Computed values

Mo Σ11(332) grain boundary | r²SCAN (on a learned potential's structure, coarse mesh) | E_GB 1.904 J m-2